otherwise clean Si(001)-2×1, with its top layer of Ge, reaction PH* → P* + H* (decomposition of an adsorbed fragment; the group's H moves to a surface Ge atom that is bonded to its site) bridging neighbouring atoms of two dimers in one row (Ge and Ge), 2.36 nm² cell / r2SCAN+rVV10 (remark: this method missed its lab check on barriers; other bonds change too; the path was followed in a higher electronic state; the surface rearranged as it relaxed) / barrier height with respect to the start of the path: 1.24 eV / reverse reaction barrier: 0.75 eV
gas-phase reaction SnMe2 → SnMe + Me / CCSD(T)//PBE0-D3(BJ) (remark: spin-orbit coupling is treated only roughly) / bond dissociation enthalpy at 298 K: 228.5 kJ/mol
Ga(NMe2)3 adsorbed on hydroxylated α-Al2O3(0001), with 15.3 bridging OH per nm², coverage 0.73 per nm², intact / r2SCAN+rVV10 / shortest bond length between an Ga atom of the adsorbate and an O atom of the surface: 2.04 Å / shortest O-H···N hydrogen bond length, from surface H to acceptor N: 1.66 Å / largest change in d(Ga–N) from the free to the adsorbed molecule: 0.109 Å / largest change in d(C–N) from the free to the adsorbed molecule: 0.014 Å
surface decomposition of Al(CH3)F* to Al(CH3)* + F* on the Al termination of Al3Ta(110) / r2SCAN+rVV10//rev-vdW-DF2 (remark: the same calculation in rev-vdW-DF2 missed its lab check; the top lies below the separated reactants or products) / reaction barrier measured from the adsorbed reactant: 0.66 eV
reaction cyclo[C(CH3)(SiH3)CHCHCHCH]* → (MeCp)* + SiH3* on Sc/Si-terminated ScSi(010) (axes c < a < b) / r2SCAN+rVV10//rev-vdW-DF2 (remark: not checked against measurements; the program warned about an electronic state) / reaction energy at infinite separation of the adsorbed species: -1.26 eV
gaseous [V(CF3)4]2 / ωB97M(2)//PBE0-D3(BJ) (remark: a ground state's spin is unsure) / relative energy of the broken-symmetry singlet (triplet = 0): 0.1 kJ/mol
first-formed intermediate in the aqueous reaction of OH⁻ with the SiGe model cluster SiH3-GeH3 that breaks the silicon–germanium bond, 3 further explicit waters, etchant at 1 mol/L, associative path; at this point: adduct / ωB97M-V/SMD//B3LYP-D4 / Wiberg index of the scissile Si–Ge bond to the leaving group: 0.64 / central Si atomic charge (IAO): 0.76 e / partial charge on the leaving germanium from intrinsic atomic orbital analysis: -0.09 e / WBI(Si–O, new bond): 0.46
hexagonal WC [#187], Si diffusion via vacancies, on C's site, paired with a vacancy of C / RPBE on r2SCAN geometries (remark: not checked against measurements; activation energies built on it missed their lab check) / migration barrier within the (001) plane: 3.29 eV / upper bound on the migration barrier for three-dimensional diffusion: 6.40 eV / highest saddle-point energy for solute jumps, relative to the most stable solute–vacancy pair: 2.23 eV
α-cristobalite SiO2(101) with 4.9 single silanols per nm², reaction O-Mo(NMe2)3* + H2O → O-Mo(NMe2)2(OH)* + HNMe2 (co-reactant's ligand exchange; following O-H* + Mo(NMe2)4 → O-Mo(NMe2)3* + HNMe2; the grafted Mo is bonded to one O of the surface), 1.63 nm² cell / transition-state theory on ωB97M-V//r2SCAN+rVV10 (remark: r2SCAN+rVV10 missed its lab check on barriers; a lower path may exist; the products lie above the transition state) / base-10 logarithm of the rate constant (s⁻¹) at 400 °C, with the adsorbed state as the initial state: 10.3
pristine Ta(110), ordered monolayer of the thiol C6H6S (R-SH → RS* + ½ H2, R = phenyl), 3.72 molecules per nm², 2 per cell / rev-vdW-DF2 (remark: not checked against measurements; a packing with broken molecules is lower, so the layer may not last) / energy change per molecule on reaction of the gas with the uncoated surface (negative if energy is released): -3.19 eV / grafting energy per unit area from the vapour onto the ungrafted surface (negative = favourable): -11.9 eV/nm²
InGaZnO4 quenched into the amorphous state at 270 K ps⁻¹, O atom (bonded to 2 Ga and 1 Zn at 1.81 to 1.91 Å), defect-free, quenched sample 3 / HSE06 on r2SCAN geometries (remark: such values missed their lab check; a learned potential made the glass) / ¹⁷O QCC (C_Q): 4.97 MHz
thermal Ir ALD on Ir(211) with CpIr(butadiene) as the precursor and N2H4 as the co-reactant, doses: 10 Pa for 2 s then 100 Pa for 10 s, with 5 s purges / a mean-field microkinetic model on RPBE//rev-vdW-DF2 (worse than guessing on published processes) (remark: this model missed its lab check; every site acts as a step edge in the model; the precursor already loosens a ligand as it lands; the model has no sink for the precursor's carbon, so any that stays limits growth; self-limited growth) / net growth per cycle of iridium at a deposition temperature of 300 °C: 9.5 atoms/nm² / net growth per cycle of iridium at a deposition temperature of 400 °C: 3.8 atoms/nm²
amorphous TiO2 with 4.1 OH per nm², reaction O-[C4H12NSi]* + HfCl4 → O-HfCl3* + [C4H12NSi]Cl* at a full inhibitor layer of bis(dimethylamino)dimethylsilane (bound by SiMe2(NMe2)2 + H* → SiC4H12N* + C2H7N; 2.0 per nm²), 1.46 nm² cell / HSE06-D3(BJ)//r2SCAN+rVV10 (remark: not checked against measurements; one patch of a glass that a learned potential made) / transition-state energy referenced to the reactants at infinite separation: -0.40 eV / activation barrier from the adsorbed state: 1.06 eV / reaction energy to the adsorbed products, relative to the separated reactants: -0.95 eV
Si(100)-(2×1), with one H on each dimer atom, C atom (in C2HF3O2; bonded to 2 O and C, and to Si of the surface) of reacted CF3COOH (inserted into a surface Si-Si bond), coverage 0.85 per nm² / PBEsol ΔSCF on r2SCAN+rVV10 geometries (remark: other products may be lower) / C 1s XPS peak position on a binding-energy scale zeroed at the adsorbate-free surface's vacuum level and calibrated with one measured line: 292.48 eV
dissociative electron capture by P(SH)3 in the gas phase giving P(SH)2 + SH⁻ / r2SCAN-D4//ωB97X-D3(BJ) (remark: not checked against measurements) / thermodynamic threshold energy at 0 K: 0.26 eV
Co/Si-terminated CoSi(100) with one Co atom 0.1 Å below the surface replaced by N, N relaxes off the site / rev-vdW-DF2 (remark: this method missed its lab check on pure metals; the clean slab may be magnetic) / substitution energy of N for Co (N referenced to gas-phase NH3 minus 3/2 H2, Co to ferromagnetic bulk Co): 1.04 eV